{"compound": "LaPdCuIn", "space_group": "R3m, no. 160", "method": "DFT (r2SCAN)", "atomic volume [Å³/atom]": 21.9}
{"compound": "UNpMnFe", "space_group": "F-43m, no. 216", "method": "DFT (r2SCAN)", "atomic volume [Å³/atom]": 16.3}
{"compound": "BaSr3Ag", "space_group": "P21/m, no. 11", "method": "DFT (r2SCAN)", "atomic volume [Å³/atom]": 49.4}
{"compound": "MnGe2F6", "space_group": "C2/c, no. 15", "method": "r²SCAN+U", "atomic volume [Å³/atom]": 15.0}
{"compound": "CuInHfTe2Se", "space_group": "Cmcm, no. 63", "method": "r²SCAN+rVV10", "atomic volume [Å³/atom]": 25.2}
{"compound": "KYPuCl6", "space_group": "P-31c, no. 163", "method": "r²SCAN+rVV10", "atomic volume [Å³/atom]": 31.3}
{"compound": "Y2Pd4Zn3", "space_group": "Cmce, no. 64", "method": "DFT (r2SCAN)", "atomic volume [Å³/atom]": 17.5}
{"compound": "Zr2Pd8Si", "space_group": "Immm, no. 71", "method": "DFT (r2SCAN)", "atomic volume [Å³/atom]": 16.0}
{"compound": "TiPtCuAl", "space_group": "F-43m, no. 216", "method": "DFT (r2SCAN)", "atomic volume [Å³/atom]": 14.3}
{"compound": "Li10PbSi2O10", "space_group": "C2/m, no. 12", "method": "DFT (r2SCAN)", "atomic volume [Å³/atom]": 9.8}
{"compound": "Sr3CaMn2O5S2", "space_group": "I-4m2, no. 119", "method": "DFT (r2SCAN)", "atomic volume [Å³/atom]": 16.6}
{"compound": "Ca2Cu5Zn4", "space_group": "Fmmm", "method": "DFT (r2SCAN)", "atomic volume [Å³/atom]": 16.7}
{"compound": "Ti3Sn", "space_group": "Pmmn, no. 59", "method": "DFT (r2SCAN)", "atomic volume [Å³/atom]": 18.1}
{"compound": "V4AuC2Sb", "space_group": "P-6m2, no. 187", "method": "DFT (r2SCAN)", "atomic volume [Å³/atom]": 13.0}
{"compound": "ScTiAg4Al2", "space_group": "P4/mmm, no. 123", "method": "DFT (r2SCAN)", "atomic volume [Å³/atom]": 17.0}
{"compound": "La2AlSb4", "space_group": "P-4m2, no. 115", "method": "r²SCAN+rVV10", "atomic volume [Å³/atom]": 29.3}
{"compound": "YbP2N4", "space_group": "Cc", "method": "DFT (r2SCAN)", "atomic volume [Å³/atom]": 11.5}
{"compound": "TaVIr2", "space_group": "P4/mmm, no. 123", "method": "DFT (r2SCAN)", "atomic volume [Å³/atom]": 14.9}
{"compound": "TaNiSe3", "space_group": "Ama2, no. 40", "method": "r²SCAN+rVV10", "atomic volume [Å³/atom]": 22.5}
{"compound": "MnRhPt6", "space_group": "Fm-3m, no. 225", "method": "DFT (r2SCAN)", "atomic volume [Å³/atom]": 14.9}
{"compound": "Ni5IrZn6", "space_group": "Cmmm, no. 65", "method": "DFT (r2SCAN)", "atomic volume [Å³/atom]": 11.9}
{"compound": "K3Li2HgF8", "space_group": "P-3m1, no. 164", "method": "DFT (r2SCAN)", "atomic volume [Å³/atom]": 15.8}
{"compound": "C16H15Cl2NO2S", "space_group": "P-1, no. 2", "method": "r²SCAN+rVV10", "atomic volume [Å³/atom]": 10.3}
{"compound": "TlSn2Cl5", "space_group": "I4/mcm, no. 140", "method": "r²SCAN+rVV10", "atomic volume [Å³/atom]": 27.1}
{"compound": "Am(HF)(BF4)2F", "space_group": "P21/m, no. 11", "method": "DFT (r2SCAN)", "atomic volume [Å³/atom]": 12.1}
{"compound": "CoAlCl6", "space_group": "C2", "method": "r²SCAN+U+rVV10", "atomic volume [Å³/atom]": 21.1}
{"compound": "YPd4Cu2Ga", "space_group": "R-3m, no. 166", "method": "DFT (r2SCAN)", "atomic volume [Å³/atom]": 15.4}
{"compound": "Sr3Ca4Ag", "space_group": "P4/mmm", "method": "DFT (r2SCAN)", "atomic volume [Å³/atom]": 42.7}
{"compound": "Cs3Rb2CeF9", "space_group": "P-3m1, no. 164", "method": "DFT (r2SCAN)", "atomic volume [Å³/atom]": 25.4}
{"compound": "CsNaU2O7", "space_group": "P4/mmm", "method": "DFT (r2SCAN)", "atomic volume [Å³/atom]": 17.8}
{"compound": "ScPdPt", "space_group": "Cmcm, no. 63", "method": "DFT (r2SCAN)", "atomic volume [Å³/atom]": 17.0}
{"compound": "SrTa4S8", "space_group": "P-1", "method": "r²SCAN+rVV10", "atomic volume [Å³/atom]": 20.1}